Calculated properties

| Compound | Space group | Theory | Result | lab value |
|---|---|---|---|---|
| Li7CuO5(O2)3 | Cm, No. 8 | PBE | theoretical density 2.73 g/cm^3; signed distance to the hull of all other phases (positive above) 68 meV atom⁻¹; atomisation energy per atom 3.66 eV per atom; DOS at EF 0.28 per eV per atom | - |
| Sr3Au2Zn2As4 | P-3m1, No. 164 | r2SCAN | theoretical density 6.85 g/cm^3; signed distance to the hull of all other phases (positive above) 20 meV atom⁻¹; atomisation energy per atom 3.35 eV per atom; DOS at EF 0.03 per eV per atom | - |
| LiMnFe2O4 | I-4m2 | r2SCAN | theoretical density 5.16 g/cm^3; atomisation energy per atom 4.92 eV per atom; DOS at EF 0.438 per eV per atom | - |
| LiSrCu2F7 | P1 | r2SCAN | theoretical density 4.24 g/cm^3; atomisation energy per atom 4.26 eV per atom | - |
| B3AsS2 | R3m, No. 160 | r2SCAN | theoretical density 3.33 g/cm^3; signed distance to the hull of all other phases (positive above) 120 meV atom⁻¹; atomisation energy per atom 4.80 eV per atom | - |
| Ti4Ta5C8O2 | P-3m1, No. 164 | r2SCAN+rVV10 | theoretical density 9.67 g/cm^3; atomisation energy per atom 7.99 eV per atom; DOS at EF 0.259 per eV per atom | - |
| Ca6Pr3Cu2Bi9 | P-3, No. 147 | PBE | theoretical density 6.84 g/cm^3; signed distance to the hull of all other phases (positive above) 75 meV atom⁻¹; DOS at EF 0.55 per eV per atom | - |
| thallium cadmium chloride | Pm-3m, No. 221 | r2SCAN+rVV10 | theoretical density 5.16 g/cm^3; signed distance to the hull of all other phases (positive above) 55 meV atom⁻¹; atomisation energy per atom 2.85 eV per atom | TlCdCl3 (phase not stated): density 5.31 g/cm³ |
| AgNbSe2 | P63mc, No. 186 | r2SCAN+rVV10 | theoretical density 7.28 g/cm^3; signed distance to the hull of all other phases (positive above) 71 meV atom⁻¹; atomisation energy per atom 4.50 eV per atom | - |
| post-aragonite strontium carbonate | - | r2SCAN+rVV10 | theoretical density 4.31 g/cm^3; atomisation energy per atom 6.07 eV per atom | SrCO3 (strontianite, Pnma): density 3.8 g/cm³ (specific gravity of mineral) |
| MnGaGe | P4/nmm, No. 129 | PBE | theoretical density 7.16 g/cm^3; signed distance to the hull of all other phases (positive above) 37 meV atom⁻¹; atomisation energy per atom 3.51 eV per atom; DOS at EF 0.56 per eV per atom | - |
| tungsten diarsenide | C2/m, No. 12 | r2SCAN+rVV10 | theoretical density 10.96 g/cm^3; signed distance to the hull of all other phases (positive above) 4 meV atom⁻¹; atomisation energy per atom 4.93 eV per atom; DOS at EF 0.34 per eV per atom | - |